Simulation summary

We ran DFT-r2SCAN on Cu₂ZnSiS₄ in Pc and found that its computed minimum vertical gap between the valence and conduction bands is 2.13 eV. When Cu2ZnSiS4 (wurtz-stannite, Pmn21) is measured, the smallest direct gap is 3.39 eV (single crystal, E perpendicular to c, extrapolated to 0 K, piezoreflectance).
When Na₂HgO₂ in I4/mmm is calculated with DFT-r2SCAN, the computed minimum vertical gap between the valence and conduction bands is 2.17 eV.
When CsRbSn₂O₃ in R3̄m is calculated with HSE06+D3, the computed minimum vertical gap between the valence and conduction bands is 1.60 eV, the computed band gap with SOC is 1.51 eV, the density is 5.08 g cm⁻³ and the energy above the lowest-energy combination of other phases is 8 meV per atom.
When SrAgP in P6₃/mmc is calculated with DFT-HSE06, the computed minimum vertical gap between the valence and conduction bands is 0.88 eV, the density is 5.36 g cm⁻³ and the energy above the lowest-energy combination of other phases is -65 meV per atom.